{"formula": "chlorinated monoclinic HfO2(-111) surface holding 6.9 bridging and 2.3 terminal Cl per nm²", "case": "surface Cl atom (bonded to H and Hf; donating an H bond to Cl; 0.9 Å above the adsorbate-free surface's top heavy atom) beside reacted HF (split into F (on Hf) and H (on Cl)), at a coverage of 0.76/nm²", "xc": "r²SCAN on r²SCAN+rVV10 geometries", "remark": "other products may be lower", "Bader charge of Cl (ground state) [e]": -0.42, "Bader charge of Cl (with the core hole, counting its charge) [e]": 0.18}